According to r2SCAN+rVV10, an inhibitor layer of butanethiol (bound by BuSH + NH2* → C4H9S* + NH3) on Si(100)-(2×1) surface with one NH$_{2}$ and one H per dimer and all NH$_{2}$ groups aligned on one side of the row (1.18 nm² slab cell, inhibitor loading 0.8 molecules/nm²) (remark: this layer may not form) has a mean d(S-Si) of the bonds to the surface of 2.15 Å, a Bader charge of the largest adsorbed moiety of a molecule, averaged over the molecules of -0.70 e and a dipole moment change per cell with respect to the uninhibited surface (positive end outward = positive) of 0.05 e Å.

According to r2SCAN+rVV10, a full inhibitor layer of butanethiol (bound by BuSH → C4H9S* + H*, opening a bond of the surface) on dried amorphous SiO2, with strained, exposed Si and 1.4 free OH per nm² (1.45 nm² cell, 0.7 molecules per nm²) (remark: one more molecule would fit; one patch of a glass that a learned potential made; sensitive to the site; the slab has a lower form) has a mean d(S-Si) of the bonds to the surface of 2.10 Å, a Bader charge of the largest adsorbed moiety of a molecule, averaged over the molecules of -0.68 e and a dipole moment change per cell with respect to the uninhibited surface (positive end outward = positive) of -0.03 e Å.